Calculated properties

ordered Mg$_{0.25}$Cd$_{0.25}$Zn$_{0.5}$S [Amm2] by MACE-MPA-0 (machine-learned potential) (remark: without LO-TO splitting) -> maximum zone-center phonon frequency (no LO-TO splitting) 315 cm⁻¹